DFT results

* Y6TeO12 [R-3], (0001) surface: r²SCAN+rVV10 valence band maximum below the vacuum level 6.3 eV
* MgLu2Te4 [P2/m, No. 10], (001) surface: r²SCAN+rVV10 valence band maximum below the vacuum level 4.4 eV
* MgZn4O5 [P3m1], (11-20) surface: r²SCAN+rVV10 valence band maximum below the vacuum level 5.9 eV
* Sr2Bi2S5 [Pnma], (100) surface: r2SCAN valence band maximum below the vacuum level 5.8 eV
* Pb2PtO4 [Pbam], (110) surface: r²SCAN+rVV10 valence band maximum below the vacuum level 3.8 eV
* K3NbTe4 [I-43m], (100) surface: r²SCAN+rVV10 valence band maximum below the vacuum level 5.3 eV
* monoclinic iron(III) niobate [P2/c, No. 13], (010) surface: r2SCAN valence band maximum below the vacuum level 6.8 eV
* AlHg2CuTe4 [Pmn21, No. 31], (110) surface: r²SCAN+rVV10 valence band maximum below the vacuum level 5.1 eV
* theta-Al2O3 [C2/m], (100) surface: PBEsol valence band maximum below the vacuum level 6.9 eV
* Zn3K4F10 [I4/mmm, No. 139], (001) surface: r²SCAN+rVV10 valence band maximum below the vacuum level 5.6 eV
* SmCsO2 [P63/mmc, No. 194], (0001) surface: r2SCAN (remark: 4f levels left out) valence band maximum below the vacuum level 2.2 eV
* ordered AlSb0.5P0.5 [P-4m2, No. 115], (112) surface: r²SCAN+rVV10 valence band maximum below the vacuum level 5.3 eV
* magnesium indium selenide (MgIn2Se4) [R-3m, No. 166], (0001) surface: r²SCAN+rVV10 valence band maximum below the vacuum level 5.6 eV
* SbTe2F6 [P-1, No. 2], (10-1) surface: r²SCAN+rVV10 valence band maximum below the vacuum level 7.0 eV
* Cu2InGaO4 [P-3m1], (10-10) surface: r2SCAN valence band maximum below the vacuum level 5.0 eV
* V2Mg2BaO8 [P-3, No. 147], (10-11) surface: r²SCAN+U valence band maximum below the vacuum level 6.9 eV
* TaSm3O7 [C2221, No. 20], (011) surface: r2SCAN (remark: 4f levels left out) valence band maximum below the vacuum level 6.2 eV
* LaGaTeO6 [P-31c], (10-12) surface: r2SCAN valence band maximum below the vacuum level 6.7 eV
* FeMnY2O6 [P21/c, No. 14], (010) surface: r2SCAN valence band maximum below the vacuum level 4.7 eV
* elpasolite Cs2NaYF6 [Fm-3m], (100) surface: r2SCAN valence band maximum below the vacuum level 7.0 eV
* Mo2TmLiO8 [P2/c, No. 13], (100) surface: r2SCAN (remark: 4f levels left out) valence band maximum below the vacuum level 7.5 eV
* BaCs4Cl6 [R-3c, No. 167], (11-20) surface: r²SCAN+rVV10 valence band maximum below the vacuum level 6.4 eV
* NaCuSO4F [C2/c, No. 15], (100) surface: r²SCAN+U valence band maximum below the vacuum level 7.7 eV
* Ga2Ca3O6 [Pc, No. 7], (010) surface: r2SCAN valence band maximum below the vacuum level 5.5 eV